Calculated properties

Within DFT (LDA), TaMoN [P3m1] (on the lattice of HfMoN) is found to have a density of states within about 0.2 eV of the Fermi level of 0.639 states/eV per atom and a mean Fermi velocity of 5.294 10⁵ m/s.

Within GLLB-SC, Mg4CdZnAs4 [Pm] (-1.5% biaxial strain in the (100) plane) is found to have an electron effective mass of 0.10 electron masses.

HfWZr2Si4 [Pm] was studied in DFT-PBE, where its theoretical band gap equals 0.00 eV.

Within WC, trigonal WZrSSe₃ [P3m1, no. 156] (remark: doubtful: it includes the strain energy of another functional's geometry) is found to have a formation energy of -0.90 eV per atom.